Calculated properties

potassium gallium oxide KGaO2 (space group Pna2_1) / DFT (r2SCAN) / density 3.82 g/cm³ / cohesive energy 4.35 eV/atom; vs measured: KGaO2 (Pbca): density 3.78 g/cm³
tungsten osmium carbide W8Os2C7 (space group R-3m) / DFT-PBEsol / density 17.12 g/cm³ / states at Fermi level 0.27 per eV per atom
potassium nickel fluoride K3Ni4F12 (space group Im-3m) / DFT (r2SCAN) / density 3.95 g/cm³ / energy above competing phases 19 meV/atom / cohesive energy 4.17 eV/atom / states at Fermi level 0.89 per eV per atom
zirconium iridium phosphide ZrIrP (space group P-62m) / DFT (r2SCAN) / density 11.25 g/cm³ / energy above competing phases 72 meV/atom / cohesive energy 6.59 eV/atom / states at Fermi level 0.79 per eV per atom
sodium manganese hydride NaMnH3 (space group P4/mmm) / r2SCANh / density 2.56 g/cm³
Rb3AlC8Cl6 (space group P1) / r2SCAN+rVV10 / density 2.50 g/cm³ / cohesive energy 5.39 eV/atom
Eu2PO3N (space group C2/m) / r2SCAN+rVV10 / density 7.10 g/cm³ / energy above competing phases 34 meV/atom / cohesive energy 5.72 eV/atom
Nb2CBi (space group P-3m1) / DFT (r2SCAN) / density 9.26 g/cm³ / cohesive energy 6.07 eV/atom / states at Fermi level 0.445 per eV per atom
WFeBaRaO6 (space group I-4m2) / DFT (r2SCAN) / density 8.40 g/cm³ / energy above competing phases 26 meV/atom / cohesive energy 5.92 eV/atom
TlSbSe2 (space group C2/m) / DFT (r2SCAN) / density 6.91 g/cm³ / energy above competing phases -11 meV/atom / cohesive energy 2.81 eV/atom
Bi2LaO4Br (space group P4/mmm) / r2SCAN+rVV10 / density 7.99 g/cm³ / energy above competing phases -72 meV/atom / cohesive energy 4.95 eV/atom
ScTaCo6B4 (space group P6/mmm) / DFT (r2SCAN) / density 8.76 g/cm³ / cohesive energy 5.80 eV/atom / states at Fermi level 0.43 per eV per atom
barium chromium osmium oxide Ba2CrOsO6 (space group P6_3mc) / PBE+U / density 7.35 g/cm³
Fe3O4 (space group I41/amd) / r2SCAN+U / density 5.02 g/cm³ / energy above competing phases 15 meV/atom; vs measured: Fe3O4 (Fd-3m): density 5.18 g/cm³ (298 K)
intermetallic Li2PdPb (space group F-43m) / DFT-PBE / density 7.79 g/cm³ / energy above competing phases -63 meV/atom / cohesive energy 2.90 eV/atom / states at Fermi level 0.36 per eV per atom
CrSCl (space group F-43m) / DFT-PBE / density 3.15 g/cm³ / energy above competing phases 34 meV/atom / cohesive energy 3.77 eV/atom